Computed values

compound & system & theory & remark & result \\
\hline
amorphous phase of InGaZnO$_{4}$ (3 K/ps quench) & In atom (bonded to 6 O; 3.72 Å from the defect) at an O vacancy holding two H (charge 0; as two H on metals; the missing O was bonded to 2 In and 1 Ga; nearest metals Ga at 1.9 Å, In at 2.0 Å, In at 2.5 Å, Zn at 3.1 Å and Ga at 3.4 Å) & HSE06 on r2SCAN geometries & such values missed their lab check, which had only other elements; a learned potential made the glass & ¹¹⁵In quadrupole coupling C_Q (eQV_zz/h) -249 MHz \\
a-In–Ga–Zn–O with cation ratio In:Ga:Zn = 2:2:1 & In atom (bonded to 6 O at 2.05 to 2.46 Å), sample 2, generated by quenching, no defect introduced & LAK on r2SCAN geometries & such values missed their lab check, which had only other elements; a learned potential made the glass & ¹¹⁵In quadrupole coupling C_Q (eQV_zz/h) 299 MHz \\
a-In–Ga–Zn–O with cation ratio In:Ga:Zn = 2:1:1 & In atom (bonded to 6 O; 2.76 Å from the defect) at interstitial H (charge +1; as a hydroxyl; nearest metals In at 2.4 Å, In at 2.5 Å, Ga at 2.6 Å, In at 2.8 Å and In at 3.0 Å) & DFT (r2SCAN) & such values missed their lab check, which had only other elements; a learned potential made the glass & ¹¹⁵In quadrupole coupling C_Q (eQV_zz/h) 202 MHz; electric field gradient asymmetry parameter 0.44 \\
a-In–Ga–Zn–O with cation ratio In:Ga:Zn = 3:1:1 & In atom (bonded to 6 O; 3.83 Å from the defect) at interstitial H (charge -1; as a hydroxyl; nearest metals In at 2.7 Å, In at 2.7 Å, In at 2.9 Å, In at 3.0 Å and Ga at 3.0 Å) & HSE06 on r2SCAN geometries & such values missed their lab check, which had only other elements; a learned potential made the glass; metals trap two of the electrons, and in HSE06 such forms are almost never as stable as charge +1 & ¹¹⁵In quadrupole coupling C_Q (eQV_zz/h) -282 MHz \\
In$_{2}$O$_{3}$ with an amorphous structure & In atom (neighbours O at 2.08, 2.13, 2.31, 2.40 and 2.61 Å; H at 1.81 Å; nearest metal In at 3.22 Å; 1.81 Å from the defect) at an O vacancy holding one H (charge +1; as H on metal; the missing O was bonded to 3 In; nearest metals In at 1.9 Å, In at 2.3 Å, In at 2.4 Å, In at 3.4 Å and In at 4.0 Å) & LAK on r2SCAN geometries & such values missed their lab check, which had only other elements; a learned potential made the glass & ¹¹⁵In quadrupole coupling C_Q (eQV_zz/h) -286 MHz; electric field gradient asymmetry parameter 0.64 \\
a-In–Ga–Zn–O with cation ratio In:Ga:Zn = 3:1:2 & In atom (bonded to 5 O at 2.07 to 2.28 Å), sample 3, generated by quenching, no defect introduced & HSE06 on r2SCAN geometries & such values missed their lab check, which had only other elements; a learned potential made the glass & ¹¹⁵In quadrupole coupling C_Q (eQV_zz/h) -165 MHz \\
a-In–Ga–Zn–O with cation ratio In:Ga:Zn = 5:1:6 & In atom (bonded to 7 O; 3.95 Å from the defect) at an O vacancy holding one H (charge -1; as H on metal; the missing O was bonded to 3 In; nearest metals In at 1.9 Å, In at 2.2 Å, In at 2.4 Å, In at 2.5 Å and Ga at 3.6 Å) & HSE06 on r2SCAN geometries & such values missed their lab check, which had only other elements; a learned potential made the glass; it may ionize in a larger cell; metals trap two of the electrons, and in HSE06 such forms are almost never as stable as charge +1; includes a lasting rearrangement of the glass & ¹¹⁵In quadrupole coupling C_Q (eQV_zz/h) -183 MHz \\
amorphous InGaO_x (In/Ga = 2/1) & In atom (bonded to 6 O; 2.67 Å from the defect) at interstitial H (charge -1; as a hydroxyl; nearest metals Ga at 2.4 Å, In at 2.4 Å, Ga at 2.4 Å, In at 2.7 Å and Ga at 2.7 Å) & LAK on r2SCAN geometries & such values missed their lab check, which had only other elements; a learned potential made the glass; the structure isn't a minimum in HSE06; metals trap two of the electrons, and in HSE06 such forms are almost never as stable as charge +1 & ¹¹⁵In quadrupole coupling C_Q (eQV_zz/h) -250 MHz \\
amorphous In-Ga-Zn oxide (In:Ga:Zn = 10:1:1) & In atom (bonded to 5 O at 2.05 to 2.20 Å), defect-free, quenched sample 2 & DFT (r2SCAN) & such values missed their lab check, which had only other elements; a learned potential made the glass; the sign means little, as η is near 1 & ¹¹⁵In quadrupole coupling C_Q (eQV_zz/h) 214 MHz; electric field gradient asymmetry parameter 0.93 \\
amorphous In-Ga oxide (In:Ga = 3:1) & In atom (bonded to 5 O; to 6 O without the defect; 2.42 Å from the defect) at an O vacancy (charge 0; the missing O was bonded to 4 In; nearest metals In at 1.8 Å, In at 2.2 Å, In at 2.3 Å, In at 2.4 Å and Ga at 3.6 Å) & LAK on r2SCAN geometries & such values missed their lab check, which had only other elements; a learned potential made the glass & ¹¹⁵In quadrupole coupling C_Q (eQV_zz/h) -236 MHz \\
amorphous InZnO_x (In/Zn = 2/1) & In atom (bonded to 6 O at 2.11 to 2.40 Å), sample 2, generated by quenching, no defect introduced & HSE06 on r2SCAN geometries & such values missed their lab check, which had only other elements; a learned potential made the glass & ¹¹⁵In quadrupole coupling C_Q (eQV_zz/h) -195 MHz \\
a-In–Ga–Zn–O with cation ratio In:Ga:Zn = 4:1:1 & In atom (bonded to 6 O at 2.09 to 2.34 Å), sample 4, generated by quenching, no defect introduced & DFT (r2SCAN) & such values missed their lab check, which had only other elements; a learned potential made the glass & ¹¹⁵In quadrupole coupling C_Q (eQV_zz/h) -163 MHz; electric field gradient asymmetry parameter 0.39 \\